Simulation summary

Task: estimate the r2SCAN+rVV10 result for a freestanding Hf0.5Zr0.5O2 membrane with (100) faces and 6 cation layers, derived from the polar oIII polymorph (Pca2_1) (polar axis c, Hf and Zr in alternate planes, 1×2 cell, bare, doped with 1 N for O and 1 F for O per 51 Å² cell, dopants in the middle layers) (remark: not checked against measurements; the doped film is only metastable).
Answer: average change in bond vectors upon doping, cation layer 1 counted from the side whose vacuum level is higher before doping 0.04 Å, average change in bond vectors upon doping, cation layer 2 counted from the side whose vacuum level is higher before doping 0.07 Å, average change in bond vectors upon doping, cation layer 3 counted from the side whose vacuum level is higher before doping 0.13 Å, average change in bond vectors upon doping, cation layer 4 counted from the side whose vacuum level is higher before doping 0.06 Å, average change in bond vectors upon doping, cation layer 5 counted from the side whose vacuum level is higher before doping 0.03 Å and average change in bond vectors upon doping, cation layer 6 counted from the side whose vacuum level is higher before doping 0.02 Å

Q: What does DFT-r2SCAN give for (Ca, Ti) co-doped layered hexagonal AlN with 8.33% Ca and 8.33% Ti on the cation sites, layers held flat (lattice-matched in plane to wurtzite (0001), biaxially strained by +3%, one SQS supercell (Al40Ca4Ti4N48)) (remark: the same calculation in HSE06 missed its lab check)?
A: The calculated electronic band gap (counting any defect levels) is 1.33 eV.

Task: estimate the rev-vdW-DF2 result for the band of the skeletal bend at N bonded to two C and two Ru (mixed with the antisymmetric Ru-N stretch of N bonded to two C and two Ru; skeletal bend at Ru bonded to N and 9 Ru; the lower in wavenumber of 2 such; one mode per cell) at the reacting site before the step SiMe3* → SiMe2* + Me* (earlier: SiMe3(NMe2) dissociates at its bond to NMe2) on clean Ru(0001) (simulation cell of 1.0 nm²) (remark: such values missed their lab check in r2SCAN+rVV10).
Answer: harmonic vibrational wavenumber ν̃ 399 1/cm

Q: What does DFT-PBEsol give for the band of the bend of OH bonded to Si (mixed with the Si-O stretch of OH bonded to Si; 3 modes per cell) at the reacting site after the step O-H* + MoCl5 → O-MoCl4* + HCl on alpha-cristobalite SiO2 (101) surface carrying 4.9 × 10¹⁴ single silanols/cm² (simulation cell of 1.6 nm²) (remark: not checked against measurements; the product may have lower forms)?
A: The out-of-plane IR intensity per cell is 82 km/mol.

Task: estimate the ωB97X-D3(BJ) result for the homogeneous gas-phase protolytic reaction between VCl4 and N2H4 producing V(NH2NH)Cl3 and HCl.
Answer: bond length r(V–Cl) (reactant 1, reacting bond) 2.12 Å, MBO(V–Cl) for the reacting bond in the first reactant 1.20, Hirshfeld atomic charge on vanadium in reactant 1 0.34 e, internuclear distance of the reacting H–N bond in the second reactant 1.02 Å and Mayer bond order (MBO) of the reactive H–N bond in the second reactant 0.99

Task: estimate the r2SCAN with HSE06 band edges + a polaron self-interaction correction result for the point defect Er_Ta in ferroelectric LiTaO3 (space group R3c) (remark: the host's gap is unsure; the carriers probably lie mostly on the host's atoms; 4f levels left out).
Answer: E(−1/+2) - E_VBM 1.14 eV, E_CBM - E(−1/+2) 4.30 eV, E(−2/−1) - E_VBM 1.33 eV and E_CBM - E(−2/−1) 4.11 eV

Task: estimate the DFT-HSE06 result for the (N_P + P_In) complex in zinc-blende InP (charge +1, spin 1/2, about C3v symmetry, nucleus: In with 4 P at 2.54 to 2.61 Å, 7.05 Å from the atom with the most spin, mean of 3 alike) (remark: this charge is never the stable one; the isotropic part lacks core polarization).
Answer: ¹¹⁵In isotropic hyperfine constant 15.5 MHz and anisotropic ¹¹⁵In hyperfine interaction constant b (A∥ = a + 2b) 1.63 MHz

Task: estimate the r2SCAN+rVV10 on rescaled r2SCAN geometries result for Cl migration by the interstitial mechanism in TiSi2 (space group Cmcm) (on the way Cl takes a site of Si and pushes that atom out) (remark: not checked against measurements; one hop wasn't confirmed by a DFT saddle, so a barrier may be higher; reaching this path from the most stable site may cost more).
Answer: diffusion barrier in the (010) plane without zero-point correction 0.94 eV and diffusion barrier in the (010) plane with r2SCAN zero-point correction 0.90 eV

Task: estimate the DFT-HSE06 result for interstitial H near the interface of GeO2 on Ge(001) (1.9 Å into the amorphous GeO2 from interface 2, bonded to 1 O at charge +1, bonded to 1 Ge at charge -1) (remark: one site in one model; one charge is only metastable; its rebonding leaves an atom further out short of a bond; this method missed its lab check; includes rebonding).
Answer: configuration coordinate displacement ΔQ for the +1/-1 transition 15.8 amu^½ Å

Q: What does r2SCAN+rVV10 give for a lone W adatom on biaxially stretched graphene (1.5% tensile strain) (remark: this method missed its lab check on metal adatoms; functionals disagree on its spin)?
A: The E_ads (vs. isolated atom, negative = bound) is -0.673 eV.

Task: estimate the PBEsol on HSE06 geometries result for the (B_Al + Sc_Al) complex in wurtzite AlN (space group P63mc) (charge +1, spin 1/2, about Cs symmetry, nucleus: N with 1 B at 1.48 Å, 2 Al at 1.93 Å and 1 Sc at 2.12 Å, 3.25 Å from the atom with the most spin).
Answer: isotropic ¹⁴N hfcc 1.02 MHz, dipolar hyperfine coupling T of ¹⁴N (A∥ = A_iso + 2T) 1.56 MHz, ¹⁴N nuclear quadrupole coupling constant 0.92 MHz and spin-up minus spin-down electron count in the atom's Voronoi cell 0.028 electrons

Q: What does DFT (LDA) give for wurtzite GaN with Ca on 12.5% of the cation sites and Sn on 12.5% of the cation sites (stress-free, one quasi-random Ga36Ca6Sn6N48 cell, lowest unconstrained path found for polarization reversal in 48 formula units) (remark: not checked against measurements)?
A: The polarization reversal barrier is 81.8 meV per formula unit.

Task: estimate the binary-encounter-Bethe (BEB) theory on G0W0 levels//ωB97X-D3(BJ) result for gaseous CoOI (name: iodooxocobalt) (remark: not checked against measurements).
Answer: total electron impact ionisation cross-section at 10 eV 0.00199 Å², total electron impact ionisation cross-section at 12 eV 0.773 Å², total electron impact ionisation cross-section at 15 eV 2.37 Å², total electron impact ionisation cross-section at 20 eV 4.65 Å², total electron impact ionisation cross-section at 30 eV 7.50 Å² and total electron impact ionisation cross-section at 50 eV 9.61 Å²

Task: estimate the PBEsol on HSE06 geometries result for the point defect Pt_Mg in B1 MgO (charge +1, spin 1/2, about D4h symmetry, nucleus: Mg with 6 O at 2.07 to 2.18 Å, 4.24 Å from the atom with the most spin, mean of 4 alike).
Answer: e²qQ/h for ²⁵Mg 4.36 MHz and spin-up minus spin-down electron count in the atom's Voronoi cell 0.001 electrons

Q: What does DD-r2SCAN give for the point defect v_N in zinc-blende BN (spin magnetic moments of 1 and 0 μB in charge states +2 and +1, respectively)?
A: The configuration coordinate displacement ΔQ for the +2/+1 transition is 1.00 amu^½ Å and the largest atomic displacement between the +2 and +1 charge states is 0.14 Å.

Task: estimate the DFT-r2SCAN result for the (Mg_Al + N_O) complex in alpha-Al2O3 (global-minimum configuration found for each charge state) (remark: not checked against measurements).
Answer: E(0/+1) - E_VBM 0.58 eV, pressure coefficient of ε(+1/0) − EV -9 meV/GPa and shift per unit pressure of the (+1/0) trap depth measured from the conduction band edge, EC − ET 59 meV/GPa

Q: What does DFT-HSE06 give for the point defect Os_Zr in m-ZrO2 (charge +1, spin 3/2, about C1 symmetry, nucleus: Os with 6 O at 1.90 to 2.04 Å, part of the defect and with the most spin) (remark: transition-metal guests' couplings missed their lab check; much of the isotropic part may be the PAW potential's error; the PAW potential made test molecules' isotropic parts too large; the orbital term is left out, and may be large; the isotropic part lacks core polarization; in a test radical the isotropic part was over 25% off the all-electron value)?
A: The ¹⁸⁹Os HFC constant a_iso is -304 MHz.

Q: What does harmonic transition-state theory on RPBE//rev-vdW-DF2 give for the reaction NiCp(NO)* → Ni(cyclo[CCHCHCHCH])(NO)* + H* on Al/Ni-terminated NiAl(110) precovered with 22.4 Ni per nm² (0.94 nm² cell) (remark: the surface itself rearranges; the layer rearranges into a higher form than its reference, and a lower one may exist; may be too fast, as any rise to the separated fragments isn't counted)?
A: The log10 of the reactive sticking coefficient at 300 °C is 0.0.

Task: estimate the RPBE//rev-vdW-DF2 result for the reaction HfF* + H* → Hf* + HF* on Si-terminated HfSi(210) (axes b < c < a) (remark: a lower minimum lies just before the saddle).
Answer: ΔE‡ from the separately adsorbed reactants 2.62 eV

In experiments on Ni (fcc, Fm-3m), the work function is 5.15 eV.
Q: What does LDA on rescaled PBEsol geometries give for the (221) face of Ni (space group Fm-3m) (unreconstructed (111) vicinal) (remark: not checked against measurements)?
A: The electron work function is 5.17 eV.

Task: estimate the HISS result for the (Sn_In + W_In) complex in InGaZnO4 (space group P2/m) (ordered cation arrangement, In site with 6 O at 2.19 Å average plus In site with 6 O at 2.19 Å average, magnetization 1 μB in charge state +3, 2 μB in charge state +2, metastable geometry in charge state +3) (remark: the pair isn't bound at some charges; from an extrapolated curve; such barriers missed their lab check, and real ones can be far lower).
Answer: classical electron capture barrier at charge +3 from the configuration coordinate diagram 0.01 eV and Eb,p (classical, CC diagram, q = +2 before capture) 0.60 eV

Q: What does HSE06 on r2SCAN geometries give for an extra Ag atom in amorphous SiOₓ with x = 1.5 (charge q = +1, average of all cells) (remark: not checked against measurements; the glass is a bond-switching model)?
A: The Em for migration 10 Å away from the lowest-energy site is 0.33 eV.

Q: What does DFT-r2SCAN give for a Zn atom (bonded to 5 O; to 4 O without the defect; 3.71 Å from the defect) at an O vacancy with one H 3.0 Å away (charge -1; as H on metal; the missing O was bonded to 1 In and 3 Zn; the metals nearest to the vacant site are Zn at 1.4 Å, Zn at 1.5 Å, In at 2.1 Å, Zn at 2.5 Å and Zn at 3.2 Å) in indium zinc oxide (amorphous, 1 In per 3 Zn) (remark: such values missed their lab check; a learned potential made the glass; it may ionize in a larger cell; metals trap two of the electrons, and in HSE06 such forms are almost never as stable as charge +1)?
A: The ⁶⁷Zn C_Q is -18.1 MHz and the quadrupolar asymmetry is 0.73.

Q: What does harmonic transition-state theory on RPBE//rev-vdW-DF2 give for AlH* dissociation to Al* and H* on the Pt(111) surface (remark: no saddle, as the path falls straight to the products)?
A: The log₁₀ of the forward rate constant kf (s⁻¹) at 200 °C is 9.4, the log₁₀ of the forward rate constant kf (s⁻¹) at 300 °C is 10.1, the log₁₀ of the forward rate constant kf (s⁻¹) at 400 °C is 10.6 and the 300 °C reverse rate constant per site at unit coverages, log10(k/s⁻¹) is 11.5.